{"compound": "Mg2Rh", "space_group": "Cmcm", "method": "PET-OMAD-S (machine-learned potential)", "volume [Å³ per atom]": 16.2}
{"compound": "Zr2Ru3PdSi3", "space_group": "Amm2", "system": "neutral Si vacancy (next to 1 Pd, 6 Ru and 2 Zr), 36-atom cell, from the pure elements", "method": "hybrid DFT (HSE06)", "remark": "doubtful: it includes the strain energy of another functional's geometry", "defect formation energy [eV]": 2.65}
{"compound": "η-Cu3Ti3O", "system": "substitutional C on the O site (C_O), 1-in-4 replacement", "method": "vdW-DF-cx", "density of states within about 0.4 eV of the Fermi level [states/eV per atom]": 0.880}
{"compound": "NbTa4Hf3C8", "space_group": "P2/m, no. 10", "system": "substitutional Sc on the Ta site (Sc_Ta) (site 1 of 3), 1-in-8 replacement", "method": "r2SCAN+SOC", "density of states within about 0.4 eV of the Fermi level [states/eV per atom]": 0.241}
{"compound": "Ga2Pd7Sc", "space_group": "I4/mmm, no. 139", "system": "substitutional Li on the Pd site (Li_Pd) (4-fold site), 7.14% Li doping", "method": "hybrid DFT (HSE06)", "density of states within about 0.4 eV of the Fermi level [states/eV per atom]": 0.204}
{"compound": "TaGa2Al", "space_group": "I4/mmm", "system": "(100) surface, 3.8 Å film", "method": "hybrid DFT (HSE06)", "work function [eV]": 4.20}
{"compound": "In8Mg", "space_group": "I4/mmm, no. 139", "method": "WC", "remark": "doubtful", "density of states within about 0.2 eV of the Fermi level [states/eV per atom]": 0.404}
{"compound": "HgZn2CdSTe3", "space_group": "Amm2, no. 38", "method": "DFT (LDA)", "volume [Å³ per atom]": 28.1}